LDA predicts that GaHf6N3 (space group P21/m) has a shear modulus of 97 GPa and a Young's modulus of 247 GPa.
r²SCAN predicts that ZrGa (space group Cmcm, no. 63) has a shear modulus of 79 GPa and a Young's modulus of 194 GPa.